Computed values

[r2SCAN meta-GGA] NbMoRu6 (space group P4/mmm, no. 123): lattice constant a = 3.853 Å, lattice constant c = 7.712 Å, density = 11.54 g/cm³, mean distance to the nearest neighbour = 2.700 Å, shortest distance from Ru to its first shell of neighbours = 2.692 Å, longest distance from Ru to its first shell of neighbours = 2.760 Å
[GGA-PBEsol] RuV2NbO8 (space group Cmmm, no. 65): density of states within about 0.4 eV of the Fermi level = 0.409 states/eV per atom, spin polarisation near the Fermi level = 6.92 %, largest spin moment on one atom = 0.265 μB
[DFT-LDA] GaAl3Sb4 (space group P-4m2): mean electron effective mass = 0.14 m_e
[MACE-MPA-0 (machine-learned potential)] La2CuIn (space group P4/mmm): shear modulus (Hill average) = 18.64 GPa, Young's modulus (Hill average) = 49.14 GPa, elastic constant C11 = 65.36 GPa, elastic constant C12 = 30.16 GPa, elastic constant C13 = 40.26 GPa, elastic constant C33 = 53.36 GPa